Calculations on CaPtZn₃ intermetallic [Cmcm] with r²SCAN yield a volume per atom of 19 Å³ per atom.

Calculations on cubic LaAlO3 [Pm-3m] with r²SCAN yield an electric field gradient Vzz at La of 0.00 ×10²¹ V/m², an electric field gradient Vzz at Al of 0.00 ×10²¹ V/m², an electric field gradient Vzz at O of 1.81 ×10²¹ V/m², a (Vxx − Vyy)/Vzz at the O site of 0.00, an absolute value of eQV_zz/h at the oxygen nucleus of 1.12 MHz and a max. NQR freq. (O) of 0.336 MHz.

Calculations on CeBeH₅ (cerium beryllium hydride) [Imm2] with r²SCAN yield a total magnetic moment per atom of 0.1 Bohr magnetons per atom.

Calculations on Sn₂SbSe [P4/mmm] with r2SCAN+rVV10 yield a maximum ρλ over the transport axes of 17.1 ×10⁻¹⁶ Ω m².